DFT results

With DFT-PBEsol, we obtain for GST (#8) a volume per atom of 29.9 Å³/atom.
Calculations on BaTiO2 (#160) with DFT-PBE yield a density of electronic states g(E) within roughly 0.2 eV on either side of the Fermi level of 0.659 states/eV per atom, a ⟨vF⟩ of 2.312 10⁵ m/s, a degree of spin polarisation around EF of 19.46 % and a maximum site-projected spin moment of 0.307 μ_B.
With DFT (LDA), we obtain for Hf2ZrNbO8 (Pmm2) (remark: doubtful) a density of electronic states g(E) within roughly 0.4 eV on either side of the Fermi level of 0.259 states/eV per atom.
Calculations on Ba2PbSnO6 (#123) (+1% biaxial strain in the (001) plane, other dimensions held) with DFT-PBEsol (remark: doubtful) yield a density of electronic states g(E) within roughly 0.2 eV on either side of the Fermi level of 0.058 states/eV per atom.
With PBE0, we obtain for CuAlCr4S8 (#216) (+1.5% biaxial strain in the (001) plane) a calculated band-gap energy of 2.24 eV.
With DFT-PBEsol, we obtain for Ge2SiN4 (#9) (-2% uniaxial strain along [010]) a static dielectric constant ε0 of 11.2.
Calculations on CoFe (P-6m2) (+1% uniaxial strain along [0001]) with DFT-PBEsol (remark: doubtful) yield a density of electronic states g(E) within roughly 0.2 eV on either side of the Fermi level of 1.753 states/eV per atom, a ⟨vF⟩ of 2.552 10⁵ m/s, a strain energy per atom of 1.674 meV atom⁻¹ and a uniaxial stress (tension positive) of 5.031 GPa.
Calculations on Sr2SnRuO6 (#12) with DFT-PBEsol yield a density of electronic states g(E) within roughly 0.2 eV on either side of the Fermi level of 0.487 states/eV per atom, a degree of spin polarisation around EF of -99.42 % and a maximum site-projected spin moment of 1.055 μ_B.
With DFT-PBEsol, we obtain for Sr2HfMnO6 (#123) (+1.2% biaxial strain in the (001) plane) (remark: not the ground state) a volume per atom of 12.6 Å³/atom.
Calculations on a nanosheet of ordered W0.5Mo0.5O3 with DFT-PBEsol (remark: doubtful) yield an ionisation energy of 8.21 eV.
With DFT-PBE, we obtain for InAl2N3 (P3m1) (+2% uniaxial strain along [11-20]) an average transverse strain of -0.518 %.
Calculations on NaSi2N3 (#36) (+1.12% shear strain between [100] and [001]) with DFT-PBEsol yield a strain energy per atom of 0.369 meV atom⁻¹ and a tangential stress of 0.997 GPa.